Simulation summary

r2SCAN+rVV10 run on a-SiO2 (4.1 OH/nm²), band of the Si-O stretch of OH bonded to Mo and Si (mixed with the Si-O stretch of OH bonded to Si; one mode per cell) at the reacting site before the step O-H* + O-MoOCl3* → (O)2MoOCl2* + HCl (earlier: MoOCl4 binds at O-H and loses Cl as HCl), computational cell 1.5 nm² in area (remark: such values missed their lab check in r2SCAN+rVV10; one small patch, and a learned potential made the glass) finished: harmonic vibrational frequency = 899 cm⁻¹